Simulation summary

According to TASK, V_O near the a-La2O3/a-HfO2 interface (at a depth of 2.2 Å in amorphous HfO2 from interface 2, 4-fold coordinated by Hf) (remark: one site in one model; shallow levels aren't counted; the defect moves or rebonds away from this site; a lower structure may be missing) has a stable charge state q at EF = EV (amorphous La2O3) of 2 e and a stable charge state at the CBM of amorphous La2O3 of -2 e.